DFT results

## Al3 Pd1 Sr1 (space group I4mm, no. 107)
DFT (r2SCAN) results
formation energy from the elements: -0.6 eV per atom

## Pt1 S1 Se5 Sn2 (space group P3m1, no. 156), P = 4 GPa
r2SCAN+rVV10 results
remark: without LO-TO splitting
top zone-centre optical mode: 316 1/cm

## Hg1 I3 Sb1 Zn2 (space group Pm, no. 6)
r2SCAN0 results
computed bandgap energy: 2.1 eV

## Ca$_3$WO$_6$ (tricalcium tungstate) (space group C2/m, no. 12)
DFT (PBEsol) results
bulk elastic modulus: 127 GPa

## Cu1 Ni1 Si4 (space group R$\bar{3}$m, no. 166)
DFT (r2SCAN) results
cell volume per atom: 14 Å³/atom

## SbAsS3 (space group Pmn21)
r2SCAN+D3(BJ) results
remark: without LO-TO splitting
top zone-centre optical mode: 381 1/cm

## Ca1 Cd3 F8 (space group Pm$\bar{3}$m, no. 221)
HISS+SOC results
mixing energy relative to CaF$_2$ and CdF$_2$ in the Fm$\bar{3}$m structure: 1.395 meV per atom

## VCl2 (space group C2/m), +4.5% shear strain between [010] and [001]
r2SCAN+D3(BJ) results
net magnetic moment μ: 0.0 μB per atom

## Al2 Cu1 Pt3 (space group P3m1, no. 156), biaxially strained by +2.4% in the (0001) plane
EAM (force field) results
remark: doubtful: it relaxed to a cell whose proportions differ from the given one's by over 8%
cell volume per atom: 15 Å³/atom

## Ge5 S1 Se2 Te2 (space group R3m, no. 160)
HISS results
remark: doubtful: it relaxed to a cell whose proportions differ from the given one's by over 8%
CBM effective mass: 0.22 m_e

## SnS (tin monosulfide) (space group I4$_1$md, no. 109)
MS1 results
electronic density of states near the Fermi level (within about 0.2 eV): 0.148 states/eV per atom

## CMo2 (space group P-3m1)
DFT (r2SCAN) results
cell volume per atom: 12 Å³/atom

## Ni5AuSn6 (space group R-3), -2.25% biaxial strain in the (0001) plane
hybrid DFT (HSE06) results
computed bandgap energy: 0.0 eV

## Ge4 Si1 (space group I4/mmm, no. 139)
DFT (PBEsol) results
cell volume per atom: 18 Å³/atom

## HfTiMoPd (space group P4mm)
DFT (PBEsol) results
remark: without LO-TO splitting
top zone-centre optical mode: 279 1/cm

## AuInGeO4 (space group I-4), on the lattice of AgInGeO4
DFT (r2SCAN) results
remark: without LO-TO splitting
top zone-centre optical mode: 791 1/cm

## Li1 Pd5 (space group Cmmm, no. 65)
DFT (r2SCAN) results
cell volume per atom: 14 Å³/atom

## Cu1 Fr2 I6 Mo1 (space group Fm$\bar{3}$m, no. 225), P = 1.5 GPa
r2SCAN+rVV10 results
remark: not the ground state
cell volume per atom: 35 Å³/atom

## Fe1 Ni5 Pd1 Pt1 (space group P4/mmm, no. 123)
EAM (force field) results
G$_{VRH}$: 49.16 GPa
Hill-averaged Young's modulus: 134.2 GPa
C11: 228.7 GPa
C12: 132.7 GPa
C13: 157.5 GPa
C33: 165.6 GPa

## Au2Cu3 (space group I4/mmm), at 6 GPa
DFT (PBEsol) results
remark: without LO-TO splitting
top zone-centre optical mode: 229 1/cm

## Ca2 Cu1 In4 Ni1 (space group Amm2, no. 38)
DFT (PBEsol) results
cell volume per atom: 21 Å³/atom

## Cd1 O1 Sc2 Zr1 (space group P4/mmm, no. 123)
HISS results
remark: without LO-TO splitting
top zone-centre optical mode: 498 1/cm

## Al6 Ca1 Zn1 (space group P4/mmm, no. 123)
LAK results
formation energy from the elements: -0.1 eV per atom

## Co1 F6 Pt1 (space group R$\bar{3}$, no. 148), biaxially strained by +1.6% in the (10$\bar{1}$0) plane, cell otherwise fixed
SevenNet-l3i5 (machine-learned potential) results
remark: without LO-TO splitting
top zone-centre optical mode: 570 1/cm

## ZrMoTiTe6 (space group R3)
DFT (r2SCAN) results
net magnetic moment μ: 0.2 μB per atom

## In1 Si2 Zr1 (space group P4/mmm, no. 123)
DFT (LDA) results
electronic density of states near the Fermi level (within about 0.2 eV): 0.607 states/eV per atom

## Ag1 Cd2 In1 O4 (space group I$\bar{4}$2m, no. 121)
SevenNet-0+D3(BJ) (machine-learned potential) results
G$_{VRH}$: 11.39 GPa
Hill-averaged Young's modulus: 32.80 GPa
C11: 100.1 GPa
C12: 91.58 GPa
C13: 86.64 GPa
C33: 95.05 GPa

## Zr3Ti3Si2P (space group P-62m)
PET-OMat-S (machine-learned potential) results
lowest q = 0 optical phonon frequency ν$_{opt}$ (minus sign if imaginary): 159.0 1/cm

## Co2 Mn1 Sb1 (space group Fm$\bar{3}$m, no. 225), fixed Co$_2$MnGa cell
PET-OMat-S (machine-learned potential) results
lowest q = 0 optical phonon frequency ν$_{opt}$ (minus sign if imaginary): 248.3 1/cm

## WTiC (space group P-3m1)
hybrid DFT (HSE06) results
electronic density of states near the Fermi level (within about 0.2 eV): 0.494 states/eV per atom

## H1 Na1 Te1 (space group P2$_1$/m, no. 11)
MACE-MPA-0 (machine-learned potential) results
remark: doubtful: it relaxed to a cell whose proportions differ from the given one's by over 8%; without LO-TO splitting
top zone-centre optical mode: 2043 1/cm

## Al7 As4 P3 (space group R3m, no. 160)
DFT (PBEsol) results
CBM effective mass: 0.33 m_e